amorphous gallium-zinc oxide (5:1 Ga:Zn), O atom (bonded to 3 Ga; 3.77 Å from the defect) at interstitial H (charge -1; as a hydroxyl; nearest metals Ga at 2.4 Å, Ga at 2.6 Å, Zn at 2.6 Å, Ga at 2.7 Å and Zn at 2.9 Å); HSE06 on r²SCAN geometries (remark: such values missed their lab check; a learned potential made the glass; metals trap two of the electrons; includes a lasting rearrangement of the glass); C_Q(¹⁷O): 6.33 MHz
interstitial H near the Ge(111)/GeO2 interface, distance to interface 1 = 1.2 Å, in a-GeO2, CN(O) = 1 at q = +1, CN(O) = 1 at q = -1; HSE06 (remark: one site in one model; a metastable level; the H stays a proton, with its electrons on the stack's own atoms; this method missed its lab check); energy level above the valence band of germanium for a vertical change of charge state from -1 to 0: -0.12 eV; E_rel (q: -1 → 0, after the vertical transition): 0.56 eV; ΔQ (0/-1): 7.4 amu^½ Å
amorphous oxide with a metal composition of In:Ga:Zn = 3:2:1, O atom (bonded to 2 In and 2 Ga; to 2 In and 1 Ga without the defect; 2.50 Å from the defect) at an O vacancy holding one H (charge -1; as H on metal; the missing O was bonded to 1 In, 1 Ga and 1 Zn; nearest metals In at 1.9 Å, Ga at 2.0 Å, Zn at 2.4 Å, In at 2.5 Å and Ga at 3.0 Å); LAK on r²SCAN geometries (remark: such values missed their lab check; a learned potential made the glass; it may ionize in a larger cell; metals trap two of the electrons, and in HSE06 such forms are almost never as stable as charge +1; includes a lasting rearrangement of the glass); C_Q(¹⁷O): -1.76 MHz
decomposition of chemisorbed or physisorbed SiClI to surface-bound SiCl and I on Si/Ti-terminated Ti5Si3(0001); harmonic transition-state theory on rev-vdW-DF2 (remark: this method missed its lab check on barriers; the program warned about an electronic state; further bonds break past the saddle); log10 k_fwd (s⁻¹) at 200 °C: 2.3; log10 k_fwd (s⁻¹) at 300 °C: 4.2; log10 k_fwd (s⁻¹) at 400 °C: 5.4; log10 of the reverse rate constant in s⁻¹ at 300 °C, per site at unit coverages: -3.8
α-alumina (R-3c, no. 167), iridium substitutional on aluminum, charge +2, spin 1, about C1 symmetry, nucleus: Ir with 6 O at 1.87 to 1.98 Å, part of the defect and with the most spin; PBEsol on HSE06 geometries (remark: transition-metal guests' couplings missed their lab check; much of the isotropic part may be the PAW potential's error; the PAW potential made test molecules' isotropic parts too large; the orbital term is left out, and may be large; the isotropic part lacks core polarization); isotropic ¹⁹³Ir hyperfine coupling a: -47.5 MHz
SnF4(001), reaction SnBr3* + F* + SiBr4(g) → SnBr4* + SiFBr3(g) at a top Sn atom (originally bonded to 6 F), 1.65 nm² cell; RPBE//r²SCAN+rVV10 (remark: not checked against measurements; a state may be metastable); reaction energy of the ligand uptake step: -0.91 eV
H_i near the SiO2/Si0.75Ge0.25(110) interface, Si0.75Ge0.25 coherently strained to Si, distance to interface 1 = 4.3 Å, in a-SiO2, CN(Si) = 1 at q = +1, CN(Si) = 1 at q = -1; TASK (remark: one site in one model; its rebonding leaves an atom further out short of a bond; the same calculation in HSE06 missed its lab check); effective Hubbard correlation energy U of the defect at charge 0: -2.70 eV
rearranged form of hydroxylated hexagonal La2O3(0001), with OH, after adsorbing 6.7 HF per nm², removal of one surface atom as LaF3(g), 1.20 nm² cell; HSE06//r²SCAN+rVV10 (remark: not checked against measurements; a rebuilt layer, which a real surface needn't reach; an upper bound); energy cost of removal at the easiest site found, with any ligands abstracted from the surface: 4.09 eV
gallium nitride, manganese substitutional on gallium adjacent to the nitrogen vacancy, charge +2, spin 3/2, about Cs symmetry, nucleus: Ga with 3 N at 1.89 Å, 3.45 Å from the atom with the most spin; HSE06 (remark: may be spin-contaminated); ⁶⁹Ga quadrupole coupling constant: 88.6 MHz; EFG asymmetry parameter η: 0.02; spin density integrated over the atom's Voronoi cell: -0.135 electrons; PAW-sphere s spin population of the atom: -0.001 electrons; PAW-sphere p spin population of the atom: -0.032 electrons; N_d↑ − N_d↓ in the atom's PAW sphere: -0.007 electrons
NH2/NH-terminated β-Si3N4(0001) with 6.0 NH2 nm⁻² and 6.0 NH nm⁻², Si atom (in C4H13N2Si; bonded to H and 2 N, and to N of the surface) of the adsorbed product of the step N-SiH2(NHtBu)* + NH2 → N-SiH(NH2)(NHtBu)* + H (earlier: SiH2(NHtBu)2 binds at N-H and loses NHtBu as tBuNH2), at a coverage of 0.67/nm²; HSE06 ΔSCF on r²SCAN+rVV10 geometries (remark: not checked against measurements; the product may have lower forms); core-level Si 2p3/2 binding-energy shift (relative to Si bonded to 2 H and 2 N in gaseous SiH2(NHtBu)2): -1.17 eV
amorphous indium-gallium oxide (2:1 In:Ga), O atom (bonded to 3 In and 1 Ga at 1.89 to 2.28 Å), quenched sample no. 8, free of defects; r²SCAN with semicore states (remark: such values missed their lab check; a learned potential made the glass); C_Q(¹⁷O): 2.86 MHz
rhombohedral Bi2Te3 (R-3m), Cd on Bi's site; HSE06; shortest Cd–Te separation, defect charge -1: 2.93 angstrom; off-center distance of the Cd dopant, charge state -1: 0.21 angstrom
wurtzite AlN(0001) thin-film capacitor with its top and bottom Cr(111) electrodes shorted together, sharp-interface monodomain model, 8 cation planes, Cr (bcc, Im-3m) strained to the film's in-plane cell; r²SCAN+rVV10 (remark: not checked against measurements); algebraically smaller principal strain of the electrode made commensurate with the film (compression negative): 2.8 %; first principal strain ε_1 of the electrode lattice-matched to the film (tension positive): 2.8 %
gas-phase oxidative addition of SiH2Cl2 to Pt(CH3)2(CO) to form Pt(SiH2Cl)(CH3)2Cl(CO); ωB97X-D3(BJ); separation in the product of the silicon and chlorine atoms whose bond was cleaved: 3.84 angstrom; BO_Mayer(Si–Cl) of the broken bond in the product: 0.03; newly formed Pt–Si bond distance in the product: 2.27 angstrom; Mayer bond order of the new Pt-Si bond in the product: 0.93; newly formed Pt–Cl bond distance in the product: 2.35 angstrom; Mayer bond order of the new Pt-Cl bond in the product: 0.74
gas-phase oxidative addition of PH3 to Ni(CO)3 to form NiH(PH2)(CO)3; transition-state theory with Eckart tunneling on ωB97M-V//ωB97X-D3(BJ) (remark: this method missed its lab check on rates; a far lower saddle may exist; may be far slower at low pressure); decadic logarithm of the fraction of reactive collisions in the infinite-pressure limit at 100 °C: -20.9; decadic logarithm of the fraction of reactive collisions in the infinite-pressure limit at 200 °C: -17.3; decadic logarithm of the fraction of reactive collisions in the infinite-pressure limit at 300 °C: -14.9; decadic logarithm of the fraction of reactive collisions in the infinite-pressure limit at 400 °C: -13.3
gas-phase protolysis Ti(N(CH3)2)3Cp + HCOOH → Ti(N(CH3)2)3(HCOO) + CpH; transition-state theory with Eckart tunneling on PBE0-D3(BJ)//ωB97X-D3(BJ) (remark: the same calculation in ωB97M-V missed its lab check on rates; part of the path wasn't followed, so the barrier may be higher); log10 of the high-pressure-limit rate constant (cm³ molecule⁻¹ s⁻¹) at 100 °C: -23.7; log10 of the high-pressure-limit rate constant (cm³ molecule⁻¹ s⁻¹) at 200 °C: -22.0; log10 of the high-pressure-limit rate constant (cm³ molecule⁻¹ s⁻¹) at 300 °C: -20.8; log10 of the high-pressure-limit rate constant (cm³ molecule⁻¹ s⁻¹) at 400 °C: -19.9